Calculated properties

MgTiPt2 (space group I4/mmm, No. 139); r²SCAN; density: 12.48 g/cm³; energy above competing phases: 34 meV/atom; cohesive energy: 5.38 eV/atom; states at Fermi level: 0.20 per eV per atom